Simulation summary

formula; system; theory; remark; interatomic distance between bonded O and Al atoms [angstrom]; bond length between surface O and adsorbate W [angstrom]
bare (0001) surface of α-Al2O3; "surface O atom (bonded to Al, and to W of the adsorbate; 0.8 Å above the adsorbate-free surface's top heavy atom) beside intact adsorbed WOCl4, coverage 0.73 × 10¹⁴ cm⁻²"; r²SCAN+rVV10; "partly dissociated, with a bond stretched by over 18%; at best metastable, as a reacted form is lower; a bond of the surface opens"; 1.88; 1.81